SnGe2HfO8 (Cmm2, orthorhombic) by HSE06@PBE => calculated smallest direct gap 3.599 eV
La2ScLuO6 (P3m1), on the lattice of La2YLuO6 by DFT (PBE) => average distance from each atom to its closest neighbor 2.255 angstrom, average of the 4 shortest interatomic distances from the Sc site 2.151 angstrom
BST50 (Amm2, orthorhombic), -2.4% biaxial strain parallel to (001) by rigid-ion Morse (force field) (remark: doubtful) => mean atomic volume 12 Å3/atom
Ni5Ge3 (C2/c, monoclinic) by DFT (r2SCAN) => mean atomic volume 12 Å3/atom
Mn4ZnO8 (C2/m, monoclinic) by DFT (PBE) => mean atomic volume 11 Å3/atom
CuInSSe (Pmm2, orthorhombic), uniaxial strain ∥ [100]: -2.25% by DFT (r2SCAN) => strain-induced change in total energy 2.733 meV per atom, longitudinal stress in uniaxial tension (+) or compression (−) -1.609 GPa
sodium lanthanum sulfide (R-3m, rhombohedral) by PBE+D3 (remark: doubtful: it includes the strain energy of another functional's geometry) => relative total energy (I41/amd phase taken as zero) 13.65 meV per atom
In3AlO6 (R3, rhombohedral), +1.5% biaxial strain parallel to (11-20) by DFT (r2SCAN) => strain-induced change in total energy 4.210 meV per atom, ⟨σ∥⟩ (tension positive) 4.165 GPa
La2ZnZrO6 (Fm-3m, cubic) by DFT (PBEsol) => theoretical density 6.754 g/cm³, average distance from each atom to its closest neighbor 2.171 angstrom, a 8.050 angstrom, average of the 6 shortest interatomic distances from the Zr site 2.026 angstrom
Zr2VN (P6_3/mmc, hexagonal), in the unit cell of Zr2AlN by RPBE => calculated energy band gap 0.0 eV
Al2BN3, sheet by DFT (r2SCAN) (remark: without LO-TO splitting) => highest Γ-point phonon frequency 1140 cm⁻¹
Ni3In2Bi2 (C2/m, monoclinic) by DFT (r2SCAN) => density of states within about 0.2 eV of the Fermi energy 0.494 states/eV per atom
SnGa (Aem2, orthorhombic) by DFT (r2SCAN) => mean atomic volume 25 Å3/atom
Mn2NCl (R-3m, rhombohedral) by DFT (PBEsol) (remark: not the ground state) => mean atomic volume 12 Å3/atom
Fe3IrNi2B6 (Amm2) by DFT (PBE) => theoretical density 8.896 g/cm³, average distance from each atom to its closest neighbor 1.977 angstrom, a 9.235 angstrom, lattice parameter b 2.974 angstrom, c lattice constant 7.366 angstrom, average of the 7 shortest interatomic distances from the Ir site 2.213 angstrom
LiSr3IrO6 (R-3c) by DFT (PBE) => density of states within about 0.4 eV of the Fermi energy 0.360 states/eV per atom, spin polarization around the Fermi energy -62.37 %, maximum local spin moment 0.821 μ_B
Ge7Si5 (Cm, monoclinic) by Tersoff (force field) => bulk modulus 84 GPa
CuCo4InS8 (F-43m, cubic), pressurized to 4 GPa by DFT (PBE) => a 9.605 angstrom, theoretical density 5.026 g/cm³, average distance from each atom to its closest neighbor 2.266 angstrom, average of the 4 shortest interatomic distances from the Cu site 2.315 angstrom
6H-silicon carbide (P6_3mc, hexagonal), relaxed from P63mc by PET-OMAD-S+D3(BJ) (machine-learned potential) => formation energy from the elements -0.3 eV atom⁻¹; vs observed: formation enthalpy -65.2 kJ/mol, or -0.338 eV/atom (6H, 298 K)
LiH2OCl (Cmcm, orthorhombic), -0.75% biaxial strain parallel to (100) by DFT (r2SCAN) (remark: doubtful) => directionally averaged hole effective mass (harmonic mean) 1.581 m₀
SnZn3Te4 (P4/mmm), at 2 GPa by DFT-LDA => calculated energy band gap 0.0 eV
ScInGa2O6 (P3m1, trigonal) by DFT (PBEsol) => mean atomic volume 12 Å3/atom
antimony telluroiodide (P2_1/c, monoclinic) by PBEsol+D3(BJ) => calculated energy band gap 0.9 eV; vs observed: SbTeI (phase not stated): optical gap 1.25 eV (along c, E parallel to c)
lanthanum tantalate (P2_1/c, monoclinic) by DFT (PBEsol) => formation energy from the elements -3.2 eV atom⁻¹
In2B2PBi3 (Pmm2, orthorhombic) by DFT (PBEsol) => mean atomic volume 26 Å3/atom
Al4B4P5As3 (P3m1, trigonal) by hybrid DFT (HSE06) => calculated energy band gap 0.5 eV
zirconium diselenide (P-3m1, trigonal) by PBE+D3(BJ) => bulk modulus 36 GPa
Pb2SnTiO6 (P4mm), +2.4% uniaxial strain along [110] by DFT (PBE) => effective mass of electrons 0.54 m₀
CuAl3 (C2/m, monoclinic), uniaxial strain ∥ [100]: +1.2% by DFT (PBEsol) => wavenumber of the lowest-lying optical phonon at the Brillouin zone centre (negative if imaginary) 97.05 cm⁻¹
delta-hafnium nitride, pressurized to 4 GPa by DFT (PBEsol) => a 4.477 angstrom, theoretical density 14.25 g/cm³, average distance from each atom to its closest neighbor 2.238 angstrom, shortest Hf–neighbor distance in the first coordination shell 2.238 angstrom, longest Hf bond length in the first coordination shell 2.238 angstrom, volume change -1.330 %; vs observed: HfN (cubic, Fm-3m) at ambient pressure: a = 4.51 Å (combustion-synthesized powder), density 13.84 g/cm³ (theoretical)
TaNbP2 (Imm2, orthorhombic) by WC => formation energy from the elements -1.1 eV atom⁻¹
NiZnSn2 (P-3m1, trigonal), -3% biaxial strain parallel to (0001) by DFT (PBE) (remark: without LO-TO splitting) => highest Γ-point phonon frequency 209 cm⁻¹